Simulation summary

a-InGaZnO<sub>4</sub> (cooling rate 270 K/ps), O atom (bonded to 2 Ga and 1 Zn; 2.86 Å from the defect) at an O vacancy holding one H (charge +1; as H on metal; the missing O was bonded to 2 In and 2 Zn; nearest metals Zn at 1.8 Å, Zn at 1.8 Å, In at 2.6 Å, In at 2.7 Å and Ga at 2.8 Å) / LAK on r2SCAN geometries (remark: such values missed their lab check; a learned potential made the glass) / quadrupole coupling C_Q of ¹⁷O 4.30 MHz